Calculated properties

RPBE//rev-vdW-DF2 run on CHCHC(C)O* + O* -> CCHC(C)O* + OH* on Ru (10-15) finished: activation energy Ea (reference: reactants adsorbed separately) = 1.30 eV